{"formula": "n = 2 Ruddlesden–Popper Sr3Ti2O7", "case": "ε = -2.4% along [110], all other strain components zero", "experiment": "unstrained Sr3Ti2O7 (layered perovskite, I4/mmm): band gap 3.2 eV", "xc": "LAK", "calculated band gap [eV]": 2.54}
{"formula": "Fe6PtGa", "sg": "P4/mmm", "xc": "PBE+rVV10L", "net magnetic moment μ [μ_B/atom]": 1.85}
{"formula": "Pb2ZrSiO6", "sg": "Amm2", "xc": "r2SCAN+rVV10", "remark": "doubtful: it includes the strain energy of another functional's geometry", "E_form [eV per atom]": -2.59}
{"formula": "MnTiCl6", "case": "sheet, -1.2% biaxial strain in its plane", "xc": "DFT-PBEsol", "max. atomic spin moment ms [μ_B]": 4.169, "ΔE vs. the undeformed cell [meV/atom]": 1.962, "average in-plane stress σ2D (+ tensile, − compressive) [N/m]": -0.366}